[r2SCAN+rVV10] LiLaMo6Se6S2 (P1, #1), neutral Se vacancy: change of the net moment by a vacancy = 0.00 μB
[r2SCAN] TaNbC (P3m1, #156), neutral C vacancy: change of the net moment by a vacancy = 0.00 μB
[r2SCAN] MgTiPt2 (Fm-3m, #225), neutral Mg vacancy: change of the net moment by a vacancy = 0.00 μB
[r2SCAN] Ba2PbHfO6 (R-3, #148), neutral O vacancy: change of the net moment by a vacancy = 0.00 μB
[r2SCAN] BaCd4Al12TeSe8S12 (Fmm2), neutral Cd vacancy: change of the net moment by a vacancy = 0.00 μB
[r2SCAN] YHf2N4 (I-42d), neutral N vacancy: change of the net moment by a vacancy = 0.00 μB
[r2SCAN] Sr3BN3 (P4/mmm), neutral N vacancy: change of the net moment by a vacancy = 0.00 μB
[r2SCAN] Na12Mg2In8Ge2Se5S19 (Pm, #6), neutral In vacancy: change of the net moment by a vacancy = 0.00 μB
[r2SCAN] Ti2MoCu (P4/mmm), neutral Mo vacancy: change of the net moment by a vacancy = 0.00 μB
[r2SCAN+rVV10] LiHg2InTe4 (I-4, #82), neutral Hg vacancy: change of the net moment by a vacancy = 0.00 μB
[r2SCAN] CaAl2Te4 (I422), neutral Te vacancy: change of the net moment by a vacancy = 0.00 μB
[r2SCAN] L10 NiPt (P4/mmm, #123), neutral Ni vacancy: change of the net moment by a vacancy = -0.61 μB
[r2SCAN] MgSc3ZrN5 (Cm, #8), neutral N vacancy: change of the net moment by a vacancy = 0.00 μB
[HSE06] InAs2O6 (P21/c, #14), neutral O vacancy: change of the net moment by a vacancy = 0.00 μB
[r2SCAN] Ba2CeYTi2N6 (P-1, #2), neutral N vacancy: change of the net moment by a vacancy = 0.75 μB
[r2SCAN] NaSr5Zn6O12 (Pm, #6), neutral O vacancy: change of the net moment by a vacancy = -1.51 μB
[r2SCAN] LiTiO(AsO4) (lithium titanyl arsenate) (Pnma, #62), neutral O vacancy: change of the net moment by a vacancy = 0.00 μB
[r2SCAN+rVV10] Li4Sr2SbTe2Br (P3m1), neutral Br vacancy: change of the net moment by a vacancy = 0.00 μB
[r2SCAN+rVV10] Al5SbAs4 (I-4), neutral Al vacancy: change of the net moment by a vacancy = 0.00 μB
[r2SCANh] PbZrO4 (P2/c, #13), neutral O vacancy: change of the net moment by a vacancy = 0.00 μB
[r2SCAN] NaCa12Sn4SbTe18 (Cm), neutral Ca vacancy: change of the net moment by a vacancy = 0.00 μB
[r2SCAN+U] Ni12FeO13 (R-3), neutral Ni vacancy: change of the net moment by a vacancy = 2 μB
[r2SCAN] SrIr2B2 (Fddd, #70), neutral Sr vacancy: change of the net moment by a vacancy = 0.00 μB
[r2SCAN+rVV10] K2Sr14Ge3Te9 (P1, #1), neutral Te vacancy: change of the net moment by a vacancy = 0.00 μB